Simulation summary

## BaSn$_4$Bi in Immm
r2SCAN results
nearest-neighbour spacing d(Sn–Sn): 2.93 Å
Sn–Bi nearest-neighbor distance: 3.35 Å
Ba–Bi nearest-neighbor distance: 3.69 Å

## Tl$_2$Pt$_3$SnS$_6$ in P-3m1
r2SCAN results
Pt–S nearest-neighbor distance: 2.36 Å
Sn–S nearest-neighbor distance: 2.58 Å
Tl–Pt nearest-neighbor distance: 3.10 Å

## Na$_3$CuAs$_3$ in C2/m
r2SCAN results
nearest-neighbour spacing d(As–As): 2.45 Å
Cu–As nearest-neighbor distance: 2.45 Å
Na–As nearest-neighbor distance: 2.93 Å

## NaAg$_2$AuCl$_8$ in P2/m
r2SCAN+rVV10 results
Au–Cl nearest-neighbor distance: 2.31 Å
Ag–Cl nearest-neighbor distance: 2.45 Å
Na–Cl nearest-neighbor distance: 2.64 Å